r2SCAN gives K2GaNbO5 in P63/mmc an E_form of -2.42 eV atom⁻¹.

r2SCAN+rVV10 gives trigonal O2 Tl3 in P-3m1, no. 164 a cell volume per atom of 20.0 Å³ per atom.

HSE06 gives tetragonal Be1 Pd1 S2 in P-4m2, no. 115 a calculated band gap E_g of 1.43 eV.

r2SCAN predicts that tetragonal Ca1 La3 Sb2 in I4mm, no. 107 has a maximum atomic magnetic moment μ_max of 0.21 μ_B, a μ_0M_s of 0.05 T, an absolute DOS spin polarization at E_F of 1 % and an energy by which FM order is favored over the best competing order of 8 meV per magnetic atom.

a learned potential, harmonic, on a structure that the potential relaxed and DFT didn't gives GdIrBe2H2 in R-3m (element: H) a lowest zone-center optical phonon frequency (MLIP, imaginary shown as negative) of 104 cm^-1, a highest Γ-point phonon frequency without LO-TO splitting (machine-learning potential) of 1645 cm^-1, a lowest cell-doubling zone-boundary phonon frequency (MLIP, imaginary modes shown as negative) of 70 cm^-1, a frequency of the most unstable phonon mode with a machine-learned interatomic potential (negative, or 0 if all modes are stable) of 0 cm^-1, a highest phonon frequency from a machine-learned interatomic potential of 1645 cm^-1 and a mean phonon frequency ⟨ω⟩ (MLIP) of 536 cm^-1.

r2SCAN predicts that MnCoCuGe2 in Pmma has a spin polarization of the current (negative for minority spin) of 0.0 %, a smallest principal plasma frequency of 2.16 eV, a maximum plasma frequency over all directions of 4.95 eV, a ρλ product of 17.2 10⁻¹⁶ Ω m², a resistivity–mean free path product along the most favorable axis of 9.4 10⁻¹⁶ Ω m² and a resistivity scaling figure of merit ρ_0 × λ (worst axis) of 33.3 10⁻¹⁶ Ω m².

r2SCAN predicts that tetragonal H1 Mg1 Rh1 in P4/mmm, no. 123 has a line resistivity at 8 nm linewidth and 300 K (square cross-section, r2SCAN) of 8.1 μΩ cm.

r2SCAN+D4, averaged at 300 K gives orthorhombic Br1 I1 Zn1 in Pmmn, no. 59 a mean hole effective mass m_h* of 1.00 mₑ.

rev-vdW-DF2 gives tetragonal N1 Pt1 Sr1 in P4/mmm, no. 123 a calculated density of 8.70 g/cm³ and a total DOS at the Fermi energy of 0.336 per eV per atom.

r2SCAN predicts that AuSb8Te in R-3m has a calculated band gap E_g of 0.00 eV.

PBE predicts that CaCd3In4 in P4/mmm has a cell volume per atom of 25.6 Å³ per atom.

G0W0 with spin-orbit coupling gives orthorhombic Br2 Hg1 Li2 S1 in Cmc21, no. 36 a calculated band gap E_g of 5.50 eV.

r2SCAN+rVV10 predicts that hexagonal F3 K4 P1 Zn1 in P63/mmc, no. 194 has a cell volume per atom of 20.4 Å³ per atom.

HSE06+D3, of the electrons alone, at long wavelengths predicts that orthorhombic F1 O7 Ta3 in Cmm2, no. 35 has a refractive index n of 2.145 and an optical anisotropy Δn of 0.331.

Boltzmann equation in r2SCAN gives orthorhombic B3 Be1 N4 Rb1 in Pmm2, no. 25 (temperature: 300) an average lattice thermal conductivity at 300 K from the Boltzmann transport equation with r2SCAN of 20.11 W/m·K, a lattice thermal conductivity along the least conductive direction at 300 K (r2SCAN) of 2.71 W/m·K, a ratio of the largest to the smallest principal lattice thermal conductivity at 300 K calculated with r2SCAN of 10.8, a r2SCAN average phonon linewidth-to-frequency ratio at 300 K of 5.0 % and a r2SCAN BTE coherent share of κ_lat at 300 K of 1 %.

r2SCAN+rVV10 gives KVOBr2 in P4/mmm a total DOS at the Fermi energy of 0.322 per eV per atom.

r2SCAN gives trigonal Ge3 Li2 Zn1 in P3m1, no. 156 a net spin moment of 0.00 μB/atom.

r2SCAN+rVV10 gives orthorhombic Y1 Zn3 in Pnma, no. 62 a calculated density of 6.65 g/cm³, a formation energy ΔE_cp relative to the most competing phases of -5 meV/atom, a cohesive energy of 2.76 eV atom⁻¹ and a total DOS at the Fermi energy of 0.42 per eV per atom.

r2SCAN, from the optical spectrum predicts that orthorhombic As1 Ge1 Mg1 in Cmcm, no. 63 has a conduction-electron plasma energy of 4.27 eV.

HSE06 gives ilmenite NaSbO3 an E_form of -1.64 eV atom⁻¹.

r2SCAN gives rhombohedral In1 Mg2 O6 Sb1 in R3, no. 146 a calculated minimum vertical gap between the valence and conduction bands of 3.19 eV.

a calculation of effective masses (r2SCAN on HSE06's structure, without spin-orbit coupling) predicts that cubic Hg1 O6 Ra2 W1 in Fm-3m, no. 225 has a hole effective mass in the lightest direction of 0.68 mₑ, a maximum eigenvalue of the hole effective-mass tensor of 0.68 mₑ, a vertical energy spacing from the valence band edge to the next band below of 0.00 eV, a closest approach in energy of the next band to the lowest conduction band in the vicinity of the CBM of 0.66 eV and a minimum VB1–VB2 splitting over states near the VBM of 0.00 eV.

PBEsol gives orthorhombic Si1 Ti1 in Cmcm, no. 63 a room-temperature resistivity of 15.2 μΩ cm. Experimentally, Si1 Ti1 (orthorhombic, Pnma) has a resistivity of 63 μΩ cm.

PBEsol gives tetragonal In2 Li1 Tc1 Ti2 in P4/mmm, no. 123 an ω_ln of 12.9 meV, a clean-limit London penetration depth of 71 nm, a superconducting coherence length in the clean limit of 150 nm, a superconducting gap variation over the Fermi surface of 100 %, a λ_ep⟨(ħω)²⟩ of 221 meV² and a μ₀H_c(0 K) of 24 mT.

r2SCAN gives antiperovskite Mn3CuN (remark: the magnetic order is undecided) a net spin moment of 2.14 μB/atom.

r2SCAN predicts that SrTe3 in Im-3m has a net spin moment of 0.00 μB/atom.

r2SCAN+rVV10 predicts that tetragonal H1 Rb1 S1 in P4/nmm, no. 129 has an E_form of -0.90 eV atom⁻¹. As measured, H1 Rb1 S1 (R-3m) has a formation enthalpy of -268.2 kJ/mol, or -0.9266 eV/atom (298 K).

phonons alone in PBEsol, at 300 K gives tetragonal Sb1 Te1 Th1 in P4/nmm, no. 129 an electronic mean free path ℓ at T = 300 K of 8.9 nm.

r2SCAN predicts that rhombohedral Ni2 S3 Tl1 in R-3m, no. 166 has a calculated density of 5.92 g/cm³, a formation energy ΔE_cp relative to the most competing phases of -11 meV/atom and a cohesive energy of 3.86 eV atom⁻¹.

r2SCAN gives KNbWO6 in Pnma an E_form of -2.59 eV atom⁻¹.

r2SCAN, of the electrons alone, at long wavelengths gives monoclinic C2 O7 Ti2 in C2/m, no. 12 an optical anisotropy Δn of 0.262 and a refractive index n of 2.078.

r2SCAN+rVV10 gives orthorhombic H8 La3 in Immm, no. 71 a cell volume per atom of 11.9 Å³ per atom.